Relaxed structures from a DFT study of an N dangling bond (backed by two Si) near the interface of Si3N4 on Si(001)

They can include metastable forms and reference structures, such as a clean host or a free molecule. Learned potentials proposed many of the starting structures, and made any amorphous part.

A reaction's end (H19N72Si163, charge -1), relaxed in HSE06:
254
Lattice="11.5491 0 0 0 11.5491 0 0.5542 0.4135 28.1478" pbc="T T T"
N 6.872 3.525 0.046
Si 6.563 8.936 0.032
N 11.418 5.003 0.108
N 6.561 10.623 0.135
H 0.089 5.98 0.244
N 4.044 3.943 0.471
N 4.16 0.225 0.582
Si 9.711 0.45 0.795
Si 9.931 4.544 0.979
Si 9.722 8.47 0.965
Si 2.489 3.46 1.141
Si 5.643 3.799 1.215
Si 2.552 11.521 1.238
Si 2.824 7.724 1.351
Si 5.646 11.404 1.413
Si 5.217 7.832 1.559
Si 9.966 2.361 2.216
Si 2.129 5.659 2.347
Si 9.778 6.386 2.37
Si 5.888 5.805 2.512
Si 9.635 10.204 2.483
Si 5.99 1.912 2.576
Si 2.172 9.643 2.585
Si 2.27 1.808 2.705
Si 5.716 9.677 2.937
Si 8.034 2.163 3.723
Si 0.188 6.057 3.701
Si 0.2 2.15 3.787
Si 7.879 6.053 3.769
Si 0.102 9.887 3.769
Si 3.968 5.775 3.889
Si 7.827 9.852 3.953
Si 4.147 1.934 4.057
Si 3.842 9.742 4.229
Si 0.179 4.112 5.109
Si 7.927 4.082 5.114
Si 0.168 7.93 5.141
Si 0.163 0.229 5.194
Si 7.891 0.275 5.225
Si 7.852 7.89 5.239
Si 4.045 3.932 5.303
Si 3.949 7.704 5.318
Si 4.003 0.131 5.499
Si 9.823 4.064 6.514
Si 9.806 0.188 6.599
Si 2.059 4.038 6.562
Si 6.018 4.038 6.56
Si 5.929 7.846 6.598
Si 2.02 7.855 6.612
Si 9.807 7.867 6.55
Si 2.009 0.213 6.689
Si 6.012 0.194 6.686
Si 9.805 2.159 7.915
Si 9.805 5.956 7.931
Si 9.799 9.778 7.947
Si 2.032 2.163 7.988
Si 5.973 2.156 7.982
Si 2.049 5.94 7.956
Si 5.963 5.939 7.958
Si 2.062 9.778 7.972
Si 5.968 9.764 7.973
Si 4.003 2.166 9.295
Si 7.904 2.161 9.319
Si 11.677 2.164 9.348
Si 11.702 5.944 9.329
Si 4.002 5.967 9.283
Si 7.882 5.958 9.311
Si 4.013 9.786 9.304
Si 7.879 9.75 9.339
Si 11.708 9.76 9.345
Si 4.009 0.197 10.596
Si 7.883 0.195 10.604
Si 11.705 0.189 10.622
Si 3.991 4.083 10.68
Si 7.874 4.079 10.715
Si 11.703 4.077 10.736
Si 7.864 7.83 10.737
Si 11.715 7.832 10.732
Si 4.006 7.859 10.694
Si 5.942 0.238 11.925
Si 2.091 0.22 11.953
Si 5.907 4.1 12.043
Si 9.791 11.687 11.968
Si 2.097 4.096 12.088
Si 9.79 4.089 12.092
Si 2.101 7.845 12.105
Si 5.909 7.843 12.096
Si 9.792 7.8 12.1
Si 2.128 2.121 13.345
Si 5.872 2.143 13.315
Si 9.796 2.077 13.267
Si 2.053 9.865 13.317
Si 5.969 9.882 13.277
Si 9.788 9.771 13.351
Si 5.874 5.932 13.556
Si 9.795 5.941 13.589
Si 2.122 5.952 13.585
Si 7.847 2.051 14.532
Si 11.715 2.032 14.597
Si 4.024 10.033 14.552
Si 7.859 9.76 14.678
Si 11.696 9.788 14.716
Si 4.003 2.227 14.78
Si 7.808 5.879 14.915
Si 11.753 5.932 14.985
Si 4.002 5.947 15.091
Si 7.837 11.743 15.917
Si 4.113 8.236 15.959
Si 11.621 11.733 16.026
Si 3.985 0.295 16.085
Si 7.849 3.785 16.07
Si 11.7 3.796 16.104
Si 7.77 7.899 16.155
Si 11.838 7.985 16.247
Si 3.979 3.865 16.545
H 9.623 9.803 17.147
Si 9.663 0.686 17.293
Si 9.773 3.173 17.29
Si 9.749 8.312 17.322
Si 5.99 11.779 17.342
Si 2.363 8.675 17.398
Si 1.983 11.786 17.389
Si 5.889 8.576 17.461
Si 6.13 3.29 17.612
Si 1.804 3.313 17.729
N 6.033 10.193 18.137
N 2.116 10.244 18.246
N 6.146 1.679 18.315
N 1.621 1.638 18.466
N 2.782 7.416 18.539
N 5.643 7.398 18.718
H 6.388 6.712 18.793
N 9.806 4.021 18.87
N 6.654 4.374 18.926
N 1.342 4.518 18.948
H 11.601 7.188 18.897
H 6.731 10.184 18.887
N 4.039 5.066 19.442
Si 4.194 6.802 19.402
N 11.152 9.883 19.429
Si 9.91 11.134 19.403
Si 1.377 7.322 19.54
Si 9.87 8.688 19.64
H 7.514 0.395 19.733
Si 8.215 4.094 19.68
Si 11.332 4.24 19.76
Si 1.26 10.143 19.785
Si 0.781 1.351 20.036
N 8.797 10.01 20.135
N 10.669 0.852 20.212
Si 6.588 1.495 20.159
Si 5.397 4.21 20.187
Si 2.49 4.879 20.261
H 10.05 1.633 20.402
N 1.663 8.724 20.542
N 7.823 2.694 20.626
N 0.501 2.907 20.647
N 5.189 2.599 20.653
N 1.769 6.324 20.819
N 1.609 11.53 20.799
H 4.025 10.2 20.907
N 9.349 7.746 21.016
N 8.41 5.085 21.099
H 6.139 8.636 21.095
N 4.181 7.145 21.179
N 10.973 5.05 21.279
Si 2.609 7.714 21.527
N 6.008 0.534 21.618
H 6.556 5.695 21.593
Si 8.37 9.195 21.608
N 5.788 5.04 21.663
Si 9.627 6.143 21.701
N 3.108 4.348 21.806
N 6.646 9.206 21.769
N 3.996 10.359 21.913
Si 11.261 3.467 22.041
Si 8.313 3.607 21.988
Si 4.936 1.778 22.136
Si 4.309 5.667 22.195
Si 2.68 11.47 22.222
Si 5.715 10.56 22.333
N 3.203 1.562 22.365
N 9.793 2.775 22.389
H 11.614 8.731 22.475
Si 2.53 3.081 22.83
H 11.025 11.572 22.816
N 11.328 7.958 23.061
N 2.429 8.07 23.116
N 0.841 3.025 23.21
N 8.987 9.534 23.243
N 9.311 6.414 23.439
N 8.014 3.813 23.711
N 5.452 2.032 23.834
Si 9.836 8.081 23.832
N 2.102 10.838 23.802
N 10.897 11.525 23.824
N 8.234 0.94 23.889
Si 9.113 2.413 23.904
N 4.238 5.927 23.907
Si 1.126 7.419 23.937
N 6.067 10.794 24.049
N 1.382 5.779 24.098
Si 9.235 11.075 24.19
H 4.43 7.918 24.27
Si 2.675 9.251 24.307
Si 6.587 0.869 24.444
N 3.089 3.51 24.378
H 0.62 5.262 24.522
Si 8.41 5.32 24.484
Si 2.848 5.184 24.739
N 4.297 8.818 24.72
Si 12.001 2.74 24.832
Si 0.81 11.538 24.771
N 7.056 6.282 24.905
Si 5.504 5.626 25.017
N 10.293 2.517 25.069
Si 4.479 2.78 25.068
N 1.414 8.434 25.324
Si 5.559 9.756 25.318
N 1.3 1.481 25.54
N 10.11 8.395 25.561
N 5.236 4.131 25.798
N 11.961 4.08 25.9
N 8.817 10.825 25.87
N 9.129 4.882 26.025
N 11.905 10.712 26.148
N 6.579 0.992 26.2
N 3.933 1.716 26.32
Si 10.322 3.719 26.25
N 6.99 8.823 26.305
Si 11.672 9.038 26.254
Si 8.83 9.215 26.36
N 2.823 5.329 26.485
Si 6.777 7.056 26.453
N 5.199 6.508 26.569
N 4.762 10.555 26.565
Si 2.317 1.71 26.939
Si 5.045 0.62 27.006
H 4.024 10.033 27.011
Si 8.002 11.925 27.036
Si 4.446 5.054 27.068
Si 1.43 4.563 27.156
H 10.277 3.247 27.638
Si 8.591 5.074 27.685
N 7.791 6.57 27.71
Si 12.002 11.073 27.822
N 9.029 1.318 27.911
N 2.074 3.176 27.941
N 11.606 9.252 28.025
N 2.037 11.883 28.005
H 7.761 2.97 28.134
H 8.389 7.304 28.077
H 2.996 8.321 28.07
N 8.847 8.985 28.07

A reaction's end (H19N72Si163, charge -1), relaxed in HSE06:
254
Lattice="11.5491 0 0 0 11.5491 0 0.5542 0.4135 28.1478" pbc="T T T"
N 6.872 3.531 0.044
Si 6.562 8.941 0.023
N 11.418 5.004 0.113
N 6.555 10.628 0.121
H 0.094 5.98 0.254
N 4.046 3.94 0.47
N 4.159 0.222 0.572
Si 9.711 0.452 0.795
Si 9.929 4.548 0.982
Si 9.721 8.474 0.961
Si 2.491 3.459 1.142
Si 5.645 3.8 1.216
Si 2.552 11.519 1.233
Si 2.825 7.722 1.347
Si 5.646 11.406 1.405
Si 5.219 7.833 1.551
Si 9.965 2.362 2.217
Si 2.132 5.658 2.347
Si 9.779 6.389 2.371
Si 5.89 5.807 2.511
Si 9.637 10.205 2.482
Si 5.991 1.912 2.574
Si 2.174 9.641 2.583
Si 2.272 1.804 2.704
Si 5.72 9.677 2.93
Si 8.036 2.159 3.724
Si 0.19 6.055 3.701
Si 0.202 2.147 3.786
Si 7.881 6.051 3.77
Si 0.105 9.883 3.767
Si 3.971 5.773 3.889
Si 7.83 9.85 3.952
Si 4.149 1.93 4.057
Si 3.847 9.739 4.225
Si 0.183 4.108 5.108
Si 7.931 4.079 5.114
Si 0.172 7.927 5.141
Si 0.167 0.224 5.194
Si 7.896 0.27 5.226
Si 7.856 7.887 5.24
Si 4.049 3.928 5.302
Si 3.953 7.701 5.317
Si 4.007 0.126 5.499
Si 9.829 4.059 6.516
Si 9.811 0.181 6.601
Si 2.063 4.032 6.562
Si 6.023 4.033 6.56
Si 2.024 7.85 6.613
Si 5.934 7.841 6.598
Si 9.813 7.861 6.552
Si 2.013 0.205 6.69
Si 6.016 0.188 6.687
Si 9.812 2.153 7.917
Si 9.813 5.951 7.934
Si 5.979 2.15 7.982
Si 2.037 2.156 7.987
Si 2.053 5.934 7.957
Si 5.97 5.934 7.958
Si 2.067 9.77 7.976
Si 5.973 9.758 7.976
Si 9.807 9.77 7.951
Si 4.008 2.157 9.294
Si 7.911 2.154 9.319
Si 11.71 5.936 9.336
Si 4.008 5.96 9.28
Si 7.889 5.952 9.311
Si 7.886 9.742 9.341
Si 4.019 9.777 9.306
Si 11.685 2.155 9.351
Si 11.716 9.749 9.353
Si 4.016 0.189 10.596
Si 7.891 0.187 10.604
Si 11.714 0.18 10.628
Si 3.998 4.076 10.676
Si 7.882 4.071 10.715
Si 11.714 4.067 10.742
Si 4.013 7.847 10.696
Si 7.874 7.822 10.739
Si 11.724 7.822 10.746
Si 5.949 0.227 11.923
Si 2.102 0.21 11.959
Si 5.913 4.091 12.038
Si 9.797 11.676 11.971
Si 2.112 4.086 12.092
Si 9.797 4.079 12.094
Si 2.116 7.833 12.118
Si 5.918 7.829 12.094
Si 9.796 7.79 12.112
Si 5.883 2.134 13.31
Si 9.808 2.066 13.268
Si 2.068 9.857 13.327
Si 5.978 9.868 13.271
Si 2.144 2.112 13.351
Si 9.794 9.764 13.362
Si 2.135 5.935 13.598
Si 5.882 5.917 13.556
Si 9.802 5.924 13.598
Si 7.854 2.029 14.527
Si 11.729 2.031 14.595
Si 4.046 10.026 14.561
Si 7.855 9.744 14.68
Si 11.71 9.784 14.72
Si 4.026 2.207 14.785
Si 7.809 5.844 14.922
Si 11.762 5.922 14.993
Si 4.023 5.934 15.105
Si 7.867 11.731 15.916
Si 4.11 8.23 15.97
Si 11.652 11.736 16.021
Si 4.018 0.284 16.107
Si 7.875 3.741 16.085
Si 11.71 3.788 16.111
Si 7.771 7.868 16.144
Si 11.84 7.98 16.248
Si 3.994 3.837 16.556
H 9.607 9.771 17.135
Si 9.702 0.647 17.294
Si 9.793 3.126 17.312
Si 9.744 8.282 17.311
Si 2.011 0.262 17.399
Si 2.356 8.698 17.404
Si 6.033 11.733 17.366
Si 5.899 8.542 17.456
Si 6.157 3.249 17.637
Si 1.828 3.323 17.728
N 6.093 10.153 18.15
N 2.128 10.266 18.253
N 6.228 1.599 18.427
N 1.709 1.675 18.454
N 2.771 7.438 18.542
N 5.638 7.388 18.73
H 6.371 6.691 18.807
H 6.849 10.098 18.84
N 9.795 4.004 18.877
N 6.641 4.364 18.933
N 1.333 4.536 18.928
H 11.599 7.169 18.897
N 4.01 5.095 19.442
Si 4.171 6.827 19.409
N 11.19 9.768 19.4
Si 10.046 11.107 19.368
Si 1.364 7.345 19.547
Si 9.874 8.652 19.624
Si 8.218 4.099 19.684
Si 11.334 4.217 19.759
Si 1.265 10.157 19.795
H 7.807 11.772 19.879
H 8.177 0.88 19.984
N 10.737 0.894 19.966
Si 0.761 1.361 19.992
N 8.85 10.014 20.119
Si 6.414 1.691 20.205
Si 5.367 4.288 20.186
Si 2.455 4.883 20.269
N 7.742 2.72 20.649
N 1.686 8.74 20.552
N 5.076 2.693 20.684
N 0.575 2.93 20.66
N 1.751 6.337 20.822
N 1.621 11.538 20.805
H 3.999 10.19 20.914
N 9.342 7.733 21.015
H 6.177 8.704 21.016
N 8.403 5.08 21.103
N 4.17 7.161 21.187
N 10.964 5.035 21.275
N 5.984 0.582 21.518
Si 2.597 7.717 21.534
H 6.537 5.751 21.604
Si 8.403 9.205 21.59
N 5.783 5.08 21.666
Si 9.631 6.133 21.7
N 6.669 9.256 21.716
N 3.091 4.376 21.82
N 4.011 10.392 21.913
Si 11.251 3.436 22.02
Si 8.305 3.613 22.001
Si 4.882 1.804 22.153
Si 4.291 5.688 22.204
Si 2.665 11.476 22.218
Si 5.723 10.587 22.288
N 3.179 1.573 22.384
N 9.775 2.767 22.378
H 11.616 8.734 22.473
Si 2.498 3.102 22.828
H 11.024 11.601 22.808
N 11.33 7.964 23.063
N 2.431 8.072 23.124
N 0.818 3.032 23.22
N 8.989 9.534 23.238
N 9.313 6.412 23.439
N 8.008 3.814 23.719
N 5.448 2.034 23.82
Si 9.836 8.08 23.829
N 2.101 10.841 23.804
N 10.896 11.536 23.817
N 8.231 0.943 23.875
Si 9.115 2.415 23.899
N 4.231 5.936 23.916
Si 1.126 7.426 23.944
N 6.071 10.819 24.006
N 1.376 5.787 24.109
Si 9.237 11.078 24.18
H 4.436 7.927 24.254
Si 2.677 9.257 24.308
Si 6.594 0.882 24.442
N 3.079 3.518 24.376
H 0.609 5.263 24.514
Si 8.409 5.324 24.486
Si 2.842 5.19 24.745
N 4.307 8.827 24.705
Si 11.99 2.742 24.839
Si 0.807 11.542 24.768
N 7.052 6.287 24.899
Si 5.501 5.63 25.018
N 10.283 2.517 25.076
Si 4.466 2.786 25.063
N 1.419 8.441 25.33
Si 5.569 9.772 25.284
N 1.296 1.484 25.541
N 10.111 8.398 25.558
N 5.234 4.131 25.792
N 11.954 4.079 25.91
N 8.815 10.831 25.859
N 9.126 4.889 26.026
N 11.895 10.718 26.144
N 6.581 1.002 26.191
N 3.931 1.719 26.314
Si 10.314 3.722 26.255
N 6.993 8.831 26.288
Si 11.671 9.043 26.253
Si 6.776 7.064 26.447
Si 8.831 9.22 26.352
N 2.821 5.329 26.492
N 4.77 10.569 26.533
N 5.201 6.507 26.57
Si 2.314 1.711 26.937
Si 5.046 0.626 26.998
H 4.037 10.034 26.976
Si 8.004 11.929 27.029
Si 4.446 5.053 27.069
Si 1.427 4.563 27.161
H 10.26 3.251 27.641
Si 8.59 5.083 27.686
N 7.79 6.58 27.705
Si 11.999 11.077 27.818
N 9.029 1.318 27.91
N 2.074 3.175 27.942
N 11.605 9.257 28.023
N 2.037 11.883 28
H 7.762 2.977 28.131
H 8.39 7.313 28.07
H 2.997 8.321 28.067
N 8.846 8.994 28.063
